Compound	Symmetry	System	Method	Result
ordered In0.5Ga0.5N	Cm	(010) slab, 10.1 Å thick film	PBEsol	E_vac − E_VBM 5.54 eV
cubic K2SiF6	Fm-3m	(110) surface, 5.7 Å film	PBEsol	electron affinity (EA) 1.38 eV